δ-phase ZnCl2(100), reaction Zn* + 2 Cl* + N2H4(g) → Zn vacancy + ZnCl2(N2H4)(g) at a top Zn atom (originally bonded to 4 Cl), in-plane supercell area: 1.82 nm2
functional: HSE06-D3(BJ)//r2SCAN+rVV10
remark: not checked against measurements
overall reaction energy per atom removed: 1.60 eV

bare Pt(111) versus amorphous SiO2 with 4.1 OH per nm², initial uptake of HfCl4 after the inhibitor acetic acid (100 Pa; a full layer wherever it stays), precursor at 10 Pa
functional: transition-state theory on optB88-vdW//r2SCAN+rVV10 (no better than guessing on published processes)
remark: r2SCAN+rVV10 missed its lab check on sticking probabilities; first steps on ideal surfaces, not a film's selectivity; one patch of a glass that a learned potential made; the limits are for a further step that takes 1 s or no time; the slab has a lower form; this approach missed its lab check on selectivity; uptake on Pt(111) is rough; uptake on SiO2 may be too low
lower limit of log10 of the uptake rate on Pt(111) over that on SiO2 (150 °C): -0.3
upper limit of log10 of the uptake rate on Pt(111) over that on SiO2 (150 °C): 2.0

InGaZnO4 in the amorphous phase, O atom (bonded to 3 In, 1 Ga and 1 Zn; to 3 In and 1 Ga without the defect; 2.79 Å from the defect) at an O vacancy (charge 0; the missing O was bonded to 1 In and 3 Zn; nearest metals Zn at 1.6 Å, In at 1.7 Å, Zn at 1.8 Å, Zn at 2.8 Å and Zn at 3.3 Å)
functional: DFT (r2SCAN)
remark: such values missed their lab check; a learned potential made the glass; includes a lasting rearrangement of the glass
quadrupole coupling C_Q of ¹⁷O: -2.90 MHz
field-gradient asymmetry η: 0.37

polar Pca2₁ phase of Hf0.5Zr0.5O2 with 6.25 cat.% La and compensating vacancies on 1.56% of O sites, epitaxially strained to the (111) plane of the polar phase at -1% biaxial strain, in its own lowest-energy orientation, single Hf15Zr15La2O63 SQS
functional: DFT (PBEsol)
remark: not checked against measurements
shortest edge of the pseudocubic cell: 5.045 Å
middle edge of the pseudocubic cell: 5.095 Å
longest edge of the pseudocubic cell: 5.244 Å

organosilicate glass (SiCOH) with two methyl groups to three Si (modelled as Si27C18O45H54), one Kr atom, at one cell's bottleneck, centred 2.53 Å from the nearest atom of the undisturbed glass, closest contact Kr to H 2.77 Å
functional: rev-vdW-DF2 on r2SCAN+rVV10 geometries
remark: not checked against measurements; the glass is a bond-switching model
barrier to permeation (highest point of the easiest path through the glass, relative to the free gas): 0.26 eV
barrier to diffusion (highest point of the easiest path through the glass, relative to the lowest site): 0.50 eV

NH2/NH-terminated amorphous Si3N4 (4.3 NH2/nm², 4.3 NH/nm²), reaction [C6H4S]H* + RuO4 → [C6H4S]ORuO2(OH)* at a full inhibitor layer of benzenethiol (bound by PhSH + NH2* → C6H5S* + NH3; 3.4 per nm²), 1.16 nm² periodic slab, gas held at 10 Pa
functional: transition-state theory on rev-vdW-DF2//r2SCAN+rVV10
remark: not checked against measurements; its edge-sharing tetrahedra may be unusually reactive; one patch of a glass that a learned potential made; the slab has a lower form; with estimated vibrations
log10 of the net rate per site in s⁻¹, ignoring competing reactions (150 °C): -4.4
log10 of the net rate per site in s⁻¹, ignoring competing reactions (250 °C): -3.5
log10 of the net rate per site in s⁻¹, ignoring competing reactions (350 °C): -3.1

B19 AuCd [Pmma], (110) top surface, current in that plane and perpendicular to [001], single crystal with fully diffuse surfaces
functional: r2SCAN + a Boltzmann size-effect model
remark: not checked against measurements; its bulk resistivity comes from a calculation that missed its lab check
thin-film resistivity at 295 K (5 nm thick): 14.9 μΩ cm
thin-film resistivity at 295 K (10 nm thick): 11.2 μΩ cm
thin-film resistivity at 295 K (20 nm thick): 9.18 μΩ cm

e + Mo(CO)3(PF3) → CO + Mo(CO)2(PF3)+ + 2e (dissociative ionization, gas phase)
functional: r2SCAN-D4//ωB97X-D3(BJ)
remark: not checked against measurements
thermochemical threshold energy at 0 K: 9.87 eV

LiSnS2 [R-3m], r2SCAN structure
functional: DFT (r2SCAN)
remark: the lattice has imaginary phonons at 295 K in one or more functionals
mean Fermi velocity: 5.20 ×10⁵ m/s

baddeleyite (ZrO2), Hg_Zr, net magnetization 1 μB (q = -3), 0 μB (q = -4)
functional: HISS
remark: one charge is never the lowest (negative U); it has rearranged away from the named sites; such values missed their lab check
vertical photoionization energy (electron release from charge -4): 3.13 eV

Pd2Ga [Pnma], r2SCAN structure, axes b < a < c
functional: hybrid DFT (HSE06)
product ρλ of resistivity and mean free path (constant mean free path, along a): 21.3 ×10⁻¹⁶ Ω m²
product ρλ of resistivity and mean free path (constant mean free path, along b): 11.3 ×10⁻¹⁶ Ω m²
product ρλ of resistivity and mean free path (constant mean free path, along c): 10.7 ×10⁻¹⁶ Ω m²
product ρλ of resistivity and mean free path (constant mean free path, from the conductivity's mean over directions): 13.1 ×10⁻¹⁶ Ω m²

Cl interstitial in 1:3:6 (In:Ga:Zn) amorphous In-Ga-Zn oxide, E_F − E_CBM = 0, Δμ = 0 with respect to ½Cl2
functional: DD-PBE0
remark: a learned potential made the glass; not checked against measurements
standard deviation over sites of the formation energy (charge -1): 0.25 eV

gas-phase reaction Mo(NtBu)2(NEtMe)2 → Mo(NtBu)2(NEtMe) + NEtMe
functional: a collision-limit estimate on PBE0-D3(BJ)
remark: not checked against measurements
log10 of an upper bound on the high-pressure rate constant in s⁻¹ (200 °C): -12.3
log10 of an upper bound on the high-pressure rate constant in s⁻¹ (300 °C): -6.5
log10 of an upper bound on the high-pressure rate constant in s⁻¹ (400 °C): -2.3

reaction MoO2Cl2(g) + 5 SiH2Cl2(g) → MoSi2(s) + 3 SiCl2(g) + 6 HCl(g) + 2 H2O(g)
functional: rev-vdW-DF2
remark: this method missed its lab check, putting depositions too far uphill
electronic reaction energy: 6.05 eV
reaction free energy with each gas at 1 bar (200 °C): 2.93 eV
reaction free energy with each gas at 1 bar (300 °C): 2.27 eV
reaction free energy with each gas at 1 bar (400 °C): 1.62 eV

BH2OC(CH3)(CHC(CH3)(O))* → BHOC(CH3)(CHC(CH3)(O))* + H* on Ru(10-15)
functional: rev-vdW-DF2
remark: not checked against measurements
reaction energy (each species adsorbed separately): -0.31 eV

the gas-phase dissociative ionization e⁻ + TaF4(OSiMe3) → TaF4 + OSiMe3⁺ (rearranged) + 2 e⁻
functional: r2SCAN-D4//ωB97X-D3(BJ)
remark: not checked against measurements
thermochemical threshold energy at 0 K: 11.51 eV